Simulation summary

With DFT-r2SCAN, we obtain for tetragonal Y3PN5 in I4/mcm a σ_abs/V for a small spherical nanoparticle in water at λ = 400–700 nm of 3.8 μm²/μm³ and a σ_abs/V for a small spherical nanoparticle in water at λ = 700–1350 nm of 19 μm²/μm³.

With DFT-r2SCAN, we obtain for tetragonal Ga2ZnRhCa in I-4m2 a σ_abs/V for a small spherical nanoparticle in water at λ = 400–700 nm of 28 μm²/μm³ and a σ_abs/V for a small spherical nanoparticle in water at λ = 700–1350 nm of 4.9 μm²/μm³.

Calculations on Zr5Rh2In4 in Pbam with DFT-r2SCAN yield a σ_abs/V for a small spherical nanoparticle in water at λ = 400–700 nm of 13 μm²/μm³ and a σ_abs/V for a small spherical nanoparticle in water at λ = 700–1350 nm of 4.3 μm²/μm³.

With DFT-r2SCAN, we obtain for monoclinic Sc4SiAsSe2 in P2/m a σ_abs/V for a small spherical nanoparticle in water at λ = 400–700 nm of 16 μm²/μm³ and a σ_abs/V for a small spherical nanoparticle in water at λ = 700–1350 nm of 6.4 μm²/μm³.

Calculations on LaMg9Pd2 in I41/amd with DFT-r2SCAN yield a σ_abs/V for a small spherical nanoparticle in water at λ = 400–700 nm of 21 μm²/μm³ and a σ_abs/V for a small spherical nanoparticle in water at λ = 700–1350 nm of 3.6 μm²/μm³.

With DFT-r2SCAN, we obtain for NiAgSn6 in R-3 a σ_abs/V for a small spherical nanoparticle in water at λ = 400–700 nm of 7.9 μm²/μm³ and a σ_abs/V for a small spherical nanoparticle in water at λ = 700–1350 nm of 1.9 μm²/μm³.

Calculations on orthorhombic Tl4BaLi in Cmcm with DFT-r2SCAN yield a σ_abs/V for a small spherical nanoparticle in water at λ = 400–700 nm of 18 μm²/μm³ and a σ_abs/V for a small spherical nanoparticle in water at λ = 700–1350 nm of 3.5 μm²/μm³.

With r²SCAN+rVV10, we obtain for cubic Sr4P3 in I-43d a σ_abs/V for a small spherical nanoparticle in water at λ = 400–700 nm of 3.0 μm²/μm³ and a σ_abs/V for a small spherical nanoparticle in water at λ = 700–1350 nm of 14 μm²/μm³.

Calculations on TiAlGe in Cmcm with DFT-r2SCAN yield a σ_abs/V for a small spherical nanoparticle in water at λ = 400–700 nm of 11 μm²/μm³ and a σ_abs/V for a small spherical nanoparticle in water at λ = 700–1350 nm of 4.5 μm²/μm³.

With DFT-r2SCAN, we obtain for La2PtAu3Zn4 in P-4m2 a σ_abs/V for a small spherical nanoparticle in water at λ = 400–700 nm of 26 μm²/μm³ and a σ_abs/V for a small spherical nanoparticle in water at λ = 700–1350 nm of 4.3 μm²/μm³.

Calculations on cubic AgNi3O in Pm-3m with DFT-r2SCAN yield a σ_abs/V for a small spherical nanoparticle in water at λ = 400–700 nm of 16 μm²/μm³ and a σ_abs/V for a small spherical nanoparticle in water at λ = 700–1350 nm of 8.4 μm²/μm³.

With DFT-r2SCAN, we obtain for Ca2NiGe3 in Fmmm a σ_abs/V for a small spherical nanoparticle in water at λ = 400–700 nm of 14 μm²/μm³ and a σ_abs/V for a small spherical nanoparticle in water at λ = 700–1350 nm of 7.4 μm²/μm³.

With DFT-r2SCAN, we obtain for cubic InNi4La in F-43m a σ_abs/V for a small spherical nanoparticle in water at λ = 400–700 nm of 17 μm²/μm³ and a σ_abs/V for a small spherical nanoparticle in water at λ = 700–1350 nm of 4.5 μm²/μm³.

With DFT-r2SCAN, we obtain for Y2PdSi in Amm2 a σ_abs/V for a small spherical nanoparticle in water at λ = 400–700 nm of 21 μm²/μm³ and a σ_abs/V for a small spherical nanoparticle in water at λ = 700–1350 nm of 6.2 μm²/μm³.

Calculations on rhombohedral Bi2ScSr in R-3m with r²SCAN+rVV10 yield a σ_abs/V for a small spherical nanoparticle in water at λ = 400–700 nm of 18 μm²/μm³ and a σ_abs/V for a small spherical nanoparticle in water at λ = 700–1350 nm of 9.6 μm²/μm³.

With DFT-r2SCAN, we obtain for tetragonal GaPd4Y2Ge3 in P-4m2 a σ_abs/V for a small spherical nanoparticle in water at λ = 400–700 nm of 26 μm²/μm³ and a σ_abs/V for a small spherical nanoparticle in water at λ = 700–1350 nm of 6.2 μm²/μm³.

Calculations on monoclinic AuCu4Ni in C2/m with DFT-r2SCAN yield a σ_abs/V for a small spherical nanoparticle in water at λ = 400–700 nm of 20 μm²/μm³ and a σ_abs/V for a small spherical nanoparticle in water at λ = 700–1350 nm of 4.1 μm²/μm³.

With DFT-r2SCAN, we obtain for orthorhombic Ag2PdMg5 in Pbam a σ_abs/V for a small spherical nanoparticle in water at λ = 400–700 nm of 16 μm²/μm³ and a σ_abs/V for a small spherical nanoparticle in water at λ = 700–1350 nm of 2.8 μm²/μm³.

Calculations on Sc4HfPd5 in P4/mmm with DFT-r2SCAN yield a σ_abs/V for a small spherical nanoparticle in water at λ = 400–700 nm of 31 μm²/μm³ and a σ_abs/V for a small spherical nanoparticle in water at λ = 700–1350 nm of 6.5 μm²/μm³.

Calculations on tetragonal AgCrY2C in P4/mmm with DFT-r2SCAN yield a σ_abs/V for a small spherical nanoparticle in water at λ = 400–700 nm of 19 μm²/μm³ and a σ_abs/V for a small spherical nanoparticle in water at λ = 700–1350 nm of 7.7 μm²/μm³.

With DFT-r2SCAN, we obtain for tetragonal PdRh3La2Ge4 in P-4m2 a σ_abs/V for a small spherical nanoparticle in water at λ = 400–700 nm of 22 μm²/μm³ and a σ_abs/V for a small spherical nanoparticle in water at λ = 700–1350 nm of 6.5 μm²/μm³.

With r²SCAN+rVV10, we obtain for tetragonal BiAgLa2 in P4/mmm a σ_abs/V for a small spherical nanoparticle in water at λ = 400–700 nm of 17 μm²/μm³ and a σ_abs/V for a small spherical nanoparticle in water at λ = 700–1350 nm of 7.2 μm²/μm³.

Calculations on orthorhombic Ag5Mg7Ca in Imm2 with DFT-r2SCAN yield a σ_abs/V for a small spherical nanoparticle in water at λ = 400–700 nm of 23 μm²/μm³ and a σ_abs/V for a small spherical nanoparticle in water at λ = 700–1350 nm of 1.6 μm²/μm³.

Calculations on tetragonal Ru10Nb5TiB4 in P4/m with DFT-r2SCAN yield a σ_abs/V for a small spherical nanoparticle in water at λ = 400–700 nm of 5.8 μm²/μm³ and a σ_abs/V for a small spherical nanoparticle in water at λ = 700–1350 nm of 1.7 μm²/μm³.

With DFT-r2SCAN, we obtain for trigonal Sn2TiSc3C2 in P3m1 a σ_abs/V for a small spherical nanoparticle in water at λ = 400–700 nm of 16 μm²/μm³ and a σ_abs/V for a small spherical nanoparticle in water at λ = 700–1350 nm of 4.7 μm²/μm³.

With r²SCAN+rVV10, we obtain for SrRhSb2 in Cmcm a σ_abs/V for a small spherical nanoparticle in water at λ = 400–700 nm of 21 μm²/μm³ and a σ_abs/V for a small spherical nanoparticle in water at λ = 700–1350 nm of 9.2 μm²/μm³.

With DFT-r2SCAN, we obtain for orthorhombic Pd2TbGe in Pnma a σ_abs/V for a small spherical nanoparticle in water at λ = 400–700 nm of 16 μm²/μm³ and a σ_abs/V for a small spherical nanoparticle in water at λ = 700–1350 nm of 4.7 μm²/μm³.

With DFT-r2SCAN, we obtain for monoclinic CrV11B8 in P2/m a σ_abs/V for a small spherical nanoparticle in water at λ = 400–700 nm of 11 μm²/μm³ and a σ_abs/V for a small spherical nanoparticle in water at λ = 700–1350 nm of 4.3 μm²/μm³.

Calculations on hexagonal Zn5Rh in P-62m with DFT-r2SCAN yield a σ_abs/V for a small spherical nanoparticle in water at λ = 400–700 nm of 18 μm²/μm³ and a σ_abs/V for a small spherical nanoparticle in water at λ = 700–1350 nm of 4.0 μm²/μm³.

Calculations on cubic Pt2Ho in Fd-3m with DFT-r2SCAN yield a σ_abs/V for a small spherical nanoparticle in water at λ = 400–700 nm of 10 μm²/μm³ and a σ_abs/V for a small spherical nanoparticle in water at λ = 700–1350 nm of 5.6 μm²/μm³.

With DFT-r2SCAN, we obtain for orthorhombic AlAgLa in Imm2 a σ_abs/V for a small spherical nanoparticle in water at λ = 400–700 nm of 20 μm²/μm³ and a σ_abs/V for a small spherical nanoparticle in water at λ = 700–1350 nm of 5.2 μm²/μm³.

Calculations on orthorhombic Zn9Ag2Sc3 in Immm with DFT-r2SCAN yield a σ_abs/V for a small spherical nanoparticle in water at λ = 400–700 nm of 20 μm²/μm³ and a σ_abs/V for a small spherical nanoparticle in water at λ = 700–1350 nm of 4.2 μm²/μm³.